DFT results

amorphous hafnium yttrium silicon oxide (Y/(Hf+Y+Si) = 0.27, Si/(Hf+Y+Si) = 0.1) | r2SCAN+rVV10 (remark: a learned potential made the glass) | electronic contribution to the dielectric constant: 4.06 | static relative permittivity: 18.4
amorphous La89Al11 oxide | r2SCAN+rVV10 (remark: a learned potential made the glass) | electronic contribution to the dielectric constant: 4.20 | static relative permittivity: 27.4
amorphous Se-As-Te (37 at.% As and 17 at.% Te, balance Se) | r2SCAN+rVV10 (remark: a learned potential made the glass) | electronic contribution to the dielectric constant: 9.98 | static relative permittivity: 15.8
amorphous Ge22Sb10Se39Te29 | r2SCAN+rVV10 (remark: a learned potential made the glass) | electronic contribution to the dielectric constant: 10.2 | static relative permittivity: 17.4
amorphous titanium silicon lanthanum oxide (Si/(Ti+Si+La) = 0.3, La/(Ti+Si+La) = 0.18) | r2SCAN+rVV10 (remark: a learned potential made the glass) | electronic contribution to the dielectric constant: 4.00 | static relative permittivity: 17.8
amorphous Se-Ge-Ga (30 at.% Ge and 15 at.% Ga, balance Se) | r2SCAN+rVV10 (remark: a learned potential made the glass) | electronic contribution to the dielectric constant: 8.86 | static relative permittivity: 17.1
amorphous aluminum yttrium hafnium titanium oxide (Y/(Al+Y+Hf+Ti) = 0.23, Hf/(Al+Y+Hf+Ti) = 0.19, Ti/(Al+Y+Hf+Ti) = 0.14) | r2SCAN+rVV10 (remark: a learned potential made the glass) | electronic contribution to the dielectric constant: 3.70 | static relative permittivity: 14.5
amorphous tantalum aluminum zirconium oxide (Al/(Ta+Al+Zr) = 0.37, Zr/(Ta+Al+Zr) = 0.24) | r2SCAN+rVV10 (remark: a learned potential made the glass) | electronic contribution to the dielectric constant: 3.93 | static relative permittivity: 15.3